DFT results

Within r2SCAN+rVV10, polar orthorhombic (Pca21) HfO2 with Y on 12.5% of the cation sites and Ta on 12.5% of the cation sites (fully relaxed (zero stress), one Hf24Y4Ta4O64 SQS realization, single ferroelectric domain, Voigt axes 1 ∥ long lattice vector and 3 ∥ P counted from fluorite) (remark: not checked against measurements) is found to have an elastic constant C11 of 371 GPa, an elastic constant C22 of 397 GPa, an elastic constant C33 of 380 GPa, an elastic constant C23 of 129 GPa, an elastic constant C13 of 110 GPa and an elastic constant C12 of 146 GPa.

Ca and Zr co-doped wurtzite GaN (16.7% and 16.7% of cation sites, respectively) (zero stress, single Ga32Ca8Zr8N48 SQS, monodomain state) was studied in DFT-r2SCAN (remark: not checked against measurements), where its elastic constant C11 equals 240 GPa, its elastic constant C12 equals 121 GPa, its elastic constant C13 equals 108 GPa, its elastic constant C33 equals 215 GPa and its elastic constant C44 equals 65 GPa.

Within r2SCAN+rVV10, La-doped wurtzite Al0.75Sc0.25N with La on 16.7% of cation sites ((0001)-oriented film at +1% biaxial strain, single Al28Sc12La8N48 special quasirandom structure, monodomain) (remark: not checked against measurements) is found to have an elastic constant C11 of 215 GPa, an elastic constant C12 of 124 GPa, an elastic constant C13 of 113 GPa, an elastic constant C33 of 200 GPa and an elastic constant C44 of 70 GPa.

Within DFT-r2SCAN, Sc-doped wurtzite AlN with Sc on 41.7% of cation sites ((0001)-oriented film at +3% biaxial strain, single Al28Sc20N48 special quasirandom structure, monodomain) (remark: not checked against measurements) is found to have an elastic constant C11 of 280 GPa, an elastic constant C12 of 143 GPa, an elastic constant C13 of 134 GPa, an elastic constant C33 of 113 GPa and an elastic constant C44 of 129 GPa.

Hf0.5Zr0.5O2:Sm (Pca2₁, 12.5% cation-site substitution, 3.12% of O sites vacant for charge balance) (fully relaxed (zero stress), one Hf14Zr14Sm4O62 SQS realization, single ferroelectric domain, Voigt axes 1 ∥ long lattice vector and 3 ∥ P counted from fluorite) was studied in DFT (LDA) (remark: not checked against measurements; the polar phase is strongly distorted), where its elastic constant C11 equals 360 GPa, its elastic constant C22 equals 422 GPa, its elastic constant C33 equals 389 GPa, its elastic constant C23 equals 153 GPa, its elastic constant C13 equals 110 GPa and its elastic constant C12 equals 144 GPa.

Zr-doped wurtzite Al0.75Sc0.25N with Zr on 6.25% of cation sites and charge-compensating vacancies on 2.08% of cation sites ((0001)-oriented film at +1% biaxial strain, single Al32Sc12Zr3N48 special quasirandom structure, monodomain) was studied in DFT-r2SCAN (remark: not checked against measurements), where its elastic constant C11 equals 293 GPa, its elastic constant C12 equals 141 GPa, its elastic constant C13 equals 122 GPa, its elastic constant C33 equals 203 GPa and its elastic constant C44 equals 112 GPa.

polar orthorhombic (Pca21) ZrO2 with Sc on 3.12% of the cation sites and Nb on 3.12% of the cation sites (fully relaxed (zero stress), one Zr30ScNbO64 SQS realization, single ferroelectric domain, Voigt axes 1 ∥ long lattice vector and 3 ∥ P counted from fluorite) was studied in DFT-PBEsol (remark: not checked against measurements), where its elastic constant C11 equals 360 GPa, its elastic constant C22 equals 372 GPa, its elastic constant C33 equals 362 GPa, its elastic constant C23 equals 124 GPa, its elastic constant C13 equals 109 GPa and its elastic constant C12 equals 142 GPa.

Within DFT-r2SCAN, wurtzite GaN with Zn on 18.8% of the cation sites and compensating vacancies on 6.25% of the N sites (zero stress, single Ga39Zn9N45 SQS, monodomain state) (remark: not checked against measurements) is found to have an elastic constant C11 of 288 GPa, an elastic constant C12 of 113 GPa, an elastic constant C13 of 88 GPa, an elastic constant C33 of 312 GPa and an elastic constant C44 of 74 GPa.

Within DFT-r2SCAN, polar orthorhombic (Pca21) ZrO2 with La on 6.25% of the cation sites and compensating vacancies on 1.56% of the O sites ((001) film at +2% biaxial strain, one quasi-random Zr30La2O63 cell, single domain, axis 1 the long one and 3 along the polarization as counted from fluorite) (remark: not checked against measurements) is found to have an elastic constant C11 of 171 GPa, an elastic constant C22 of 319 GPa, an elastic constant C33 of 321 GPa, an elastic constant C23 of 99 GPa, an elastic constant C13 of 51 GPa and an elastic constant C12 of 46 GPa.

Within r2SCAN+rVV10, Zr-doped wurtzite AlN with Zr on 6.25% of cation sites and charge-compensating vacancies on 2.08% of cation sites ((0001)-oriented film at 0% biaxial strain, single Al44Zr3N48 special quasirandom structure, monodomain) (remark: not checked against measurements) is found to have an elastic constant C11 of 369 GPa, an elastic constant C12 of 143 GPa, an elastic constant C13 of 112 GPa, an elastic constant C33 of 319 GPa and an elastic constant C44 of 114 GPa.

wurtzite Ga0.75Sc0.25N with Al on 8.33% of the cation sites (stress-free, one quasi-random Ga32Sc12Al4N48 cell, single domain) was studied in DFT-HSE06 (remark: not checked against measurements), where its elastic constant C11 equals 310 GPa, its elastic constant C12 equals 140 GPa, its elastic constant C13 equals 119 GPa, its elastic constant C33 equals 270 GPa and its elastic constant C44 equals 87 GPa.

Within r2SCAN+rVV10, Y-doped wurtzite Al0.75Sc0.25N with Y on 16.7% of cation sites ((0001)-oriented film at +1% biaxial strain, single Al28Sc12Y8N48 special quasirandom structure, monodomain) (remark: not checked against measurements) is found to have an elastic constant C11 of 258 GPa, an elastic constant C12 of 140 GPa, an elastic constant C13 of 126 GPa, an elastic constant C33 of 181 GPa and an elastic constant C44 of 98 GPa.

ZrO2:Ga (Pca2₁, 6.25% cation-site substitution, 1.56% of O sites vacant for charge balance) ((001)-oriented film, ε = 0% (biaxial), one Zr30Ga2O63 special quasirandom structure, monodomain, x1 along the long cell axis, x3 along P referenced to fluorite) was studied in DFT (LDA) (remark: not checked against measurements), where its elastic constant C11 equals 345 GPa, its elastic constant C22 equals 390 GPa, its elastic constant C33 equals 391 GPa, its elastic constant C23 equals 137 GPa, its elastic constant C13 equals 118 GPa and its elastic constant C12 equals 148 GPa.

Within r2SCAN+rVV10, polar orthorhombic (Pca21) Hf0.5Zr0.5O2 with Mg on 3.12% of the cation sites, compensating vacancies on 1.56% of the O sites and uncompensated vacancies on 3.12% of the O sites (stress-free, one quasi-random Zr16Hf15MgO61 cell, single domain, axis 1 the long one and 3 along the polarization as counted from fluorite) (remark: not checked against measurements) is found to have an elastic constant C11 of 358 GPa, an elastic constant C22 of 383 GPa, an elastic constant C33 of 376 GPa, an elastic constant C23 of 126 GPa, an elastic constant C13 of 111 GPa and an elastic constant C12 of 141 GPa.

wurtzite GaN with Lu on 16.7% of the cation sites ((0001) film at +1% biaxial strain, one quasi-random Ga40Lu8N48 cell, single domain) was studied in r2SCAN+rVV10 (remark: not checked against measurements), where its elastic constant C11 equals 291 GPa, its elastic constant C12 equals 126 GPa, its elastic constant C13 equals 111 GPa, its elastic constant C33 equals 277 GPa and its elastic constant C44 equals 84 GPa.

wurtzite GaN with La on 16.7% of the cation sites (stress-free, one quasi-random Ga40La8N48 cell, single domain) was studied in DFT-HSE06 (remark: not checked against measurements), where its elastic constant C11 equals 267 GPa, its elastic constant C12 equals 123 GPa, its elastic constant C13 equals 102 GPa, its elastic constant C33 equals 288 GPa and its elastic constant C44 equals 70 GPa.

wurtzite AlN with La on 16.7% of the cation sites, with the dopants filling whole columns along c (stress-free, Al40La8N48 cell, single domain) was studied in DFT-HSE06 (remark: not checked against measurements), where its elastic constant C11 equals 292 GPa, its elastic constant C12 equals 131 GPa, its elastic constant C13 equals 96 GPa, its elastic constant C33 equals 363 GPa and its elastic constant C44 equals 84 GPa.

Within DFT-r2SCAN, HfO2:Al (Pca2₁, 12.5% cation-site substitution, 3.12% of O sites vacant for charge balance) ((001)-oriented film, ε = 0% (biaxial), one Hf28Al4O62 special quasirandom structure, monodomain, x1 along the long cell axis, x3 along P referenced to fluorite) (remark: not checked against measurements; a more distorted form of the stress-free polar phase is lower) is found to have an elastic constant C11 of 247 GPa, an elastic constant C22 of 372 GPa, an elastic constant C33 of 341 GPa, an elastic constant C23 of 122 GPa, an elastic constant C13 of 53 GPa and an elastic constant C12 of 110 GPa.

In-doped wurtzite AlN with In on 33.3% of cation sites ((0001)-oriented film at +2% biaxial strain, single Al32In16N48 special quasirandom structure, monodomain) was studied in DFT (LDA) (remark: not checked against measurements), where its elastic constant C11 equals 296 GPa, its elastic constant C12 equals 108 GPa, its elastic constant C13 equals 103 GPa, its elastic constant C33 equals 286 GPa and its elastic constant C44 equals 90 GPa.

wurtzite Al0.67Sc0.33N with La on 16.7% of the cation sites ((0001) film at +2% biaxial strain, one quasi-random Al24Sc16La8N48 cell, single domain) was studied in DFT-PBEsol (remark: not checked against measurements), where its elastic constant C11 equals 194 GPa, its elastic constant C12 equals 117 GPa, its elastic constant C13 equals 110 GPa, its elastic constant C33 equals 159 GPa and its elastic constant C44 equals 78 GPa.

Within DFT-PBEsol, HfO2:Sr (Pca2₁, 3.12% cation-site substitution, 1.56% of O sites vacant for charge balance) ((001)-oriented film, ε = +1% (biaxial), one Hf31SrO63 special quasirandom structure, monodomain, x1 along the long cell axis, x3 along P referenced to fluorite) (remark: not checked against measurements) is found to have an elastic constant C11 of 324 GPa, an elastic constant C22 of 364 GPa, an elastic constant C33 of 355 GPa, an elastic constant C23 of 115 GPa, an elastic constant C13 of 98 GPa and an elastic constant C12 of 116 GPa.

Within DFT (LDA), polar orthorhombic (Pca21) Hf0.5Zr0.5O2 with Y on 3.12% of the cation sites, Sc on 3.12% of the cation sites and compensating vacancies on 1.56% of the O sites (stress-free, one quasi-random Hf15Zr15YScO63 cell, single domain, axis 1 the long one and 3 along the polarization as counted from fluorite) (remark: not checked against measurements) is found to have an elastic constant C11 of 397 GPa, an elastic constant C22 of 394 GPa, an elastic constant C33 of 385 GPa, an elastic constant C23 of 137 GPa, an elastic constant C13 of 133 GPa and an elastic constant C12 of 166 GPa.

polar orthorhombic (Pca21) Hf0.5Zr0.5O2 with Sr on 9.38% of the cation sites and compensating vacancies on 4.69% of the O sites (stress-free, one quasi-random Zr15Hf14Sr3O61 cell, single domain, axis 1 the long one and 3 along the polarization as counted from fluorite) was studied in DFT-PBEsol (remark: not checked against measurements), where its elastic constant C11 equals 300 GPa, its elastic constant C22 equals 326 GPa, its elastic constant C33 equals 335 GPa, its elastic constant C23 equals 121 GPa, its elastic constant C13 equals 114 GPa and its elastic constant C12 equals 128 GPa.

the polar orthorhombic Pca21 phase of ZrO2 in which strontium replaces 6.25% of the cations, filling consecutive cation planes normal to c one at a time, and 3.12% of the oxygen atoms are removed for charge balance (zero stress, Zr30Sr2O62 supercell, single domain, axis 1 ∥ long axis, axis 3 ∥ P (fluorite reference)) was studied in DFT-PBEsol (remark: not checked against measurements), where its elastic constant C11 equals 336 GPa, its elastic constant C22 equals 336 GPa, its elastic constant C33 equals 351 GPa, its elastic constant C23 equals 121 GPa, its elastic constant C13 equals 115 GPa and its elastic constant C12 equals 143 GPa.

Within DFT-r2SCAN, Ca and Ti co-doped wurtzite GaN (16.7% and 16.7% of cation sites, respectively) ((0001)-oriented film at 0% biaxial strain, single Ga32Ca8Ti8N48 special quasirandom structure, monodomain) (remark: not checked against measurements) is found to have an elastic constant C11 of 260 GPa, an elastic constant C12 of 125 GPa, an elastic constant C13 of 106 GPa, an elastic constant C33 of 240 GPa and an elastic constant C44 of 69 GPa.

Within DFT-r2SCAN, polar orthorhombic (Pca21) HfO2 with Ti on 12.5% of the cation sites ((111) film at 0% biaxial strain, one quasi-random Hf28Ti4O64 cell, single domain, axis 1 the long one and 3 along the polarization as counted from fluorite) (remark: not checked against measurements) is found to have an elastic constant C11 of 259 GPa, an elastic constant C22 of 386 GPa, an elastic constant C33 of 381 GPa, an elastic constant C23 of 109 GPa, an elastic constant C13 of 51 GPa and an elastic constant C12 of 88 GPa.

Hf0.5Zr0.5O2:Er (Pca2₁, 6.25% cation-site substitution, 1.56% of O sites vacant for charge balance) ((001)-oriented film, ε = +2% (biaxial), one Hf15Zr15Er2O63 special quasirandom structure, monodomain, x1 along the long cell axis, x3 along P referenced to fluorite) was studied in DFT-r2SCAN (remark: not checked against measurements), where its elastic constant C11 equals 217 GPa, its elastic constant C22 equals 353 GPa, its elastic constant C33 equals 348 GPa, its elastic constant C23 equals 106 GPa, its elastic constant C13 equals 63 GPa and its elastic constant C12 equals 64 GPa.

Within DFT-r2SCAN, Zr-doped polar orthorhombic (Pca2_1) HfO2 with Zr on 25% of cation sites, the dopants filling adjacent cation planes normal to the polar phase's c axis in turn (zero stress, Hf24Zr8O64 supercell, single domain, axis 1 ∥ long axis, axis 3 ∥ P (fluorite reference)) (remark: not checked against measurements) is found to have an elastic constant C11 of 382 GPa, an elastic constant C22 of 411 GPa, an elastic constant C33 of 403 GPa, an elastic constant C23 of 132 GPa, an elastic constant C13 of 110 GPa and an elastic constant C12 of 146 GPa.

Within DFT-r2SCAN, Y-doped wurtzite GaN with Y on 4.17% of cation sites (zero stress, single Ga46Y2N48 SQS, monodomain state) (remark: not checked against measurements) is found to have an elastic constant C11 of 339 GPa, an elastic constant C12 of 131 GPa, an elastic constant C13 of 101 GPa, an elastic constant C33 of 364 GPa and an elastic constant C44 of 91 GPa.

Within DFT (LDA), HfO2 in the polar orthorhombic Pca2_1 structure with Ta replacing 12.5% of the cations and 3.12% of the cation sites left empty for charge compensation (fully relaxed (zero stress), one Hf27Ta4O64 SQS realization, single ferroelectric domain, Voigt axes 1 ∥ long lattice vector and 3 ∥ P counted from fluorite) (remark: not checked against measurements) is found to have an elastic constant C11 of 407 GPa, an elastic constant C22 of 382 GPa, an elastic constant C33 of 368 GPa, an elastic constant C23 of 124 GPa, an elastic constant C13 of 124 GPa and an elastic constant C12 of 159 GPa.

Within DFT-r2SCAN, HfO2 (Pca2₁) doped with Ce at 6.25% of the cation sublattice ((001)-oriented film, ε = +3% (biaxial), one Hf30Ce2O64 special quasirandom structure, monodomain, x1 along the long cell axis, x3 along P referenced to fluorite) (remark: not checked against measurements) is found to have an elastic constant C11 of 4 GPa, an elastic constant C22 of 327 GPa, an elastic constant C33 of 318 GPa, an elastic constant C23 of 82 GPa, an elastic constant C13 of -19 GPa and an elastic constant C12 of -29 GPa.

Zn and Ti co-doped wurtzite GaN (16.7% and 16.7% of cation sites, respectively) (zero stress, single Ga32Zn8Ti8N48 SQS, monodomain state) was studied in DFT (LDA) (remark: not checked against measurements), where its elastic constant C11 equals 317 GPa, its elastic constant C12 equals 143 GPa, its elastic constant C13 equals 120 GPa, its elastic constant C33 equals 324 GPa and its elastic constant C44 equals 78 GPa.